Calculated properties

[PBEsol] Zn2Mn6CN (Fm-3m) (remark: doubtful: two programs disagree under PBEsol): V/N = 10.5 Å³/atom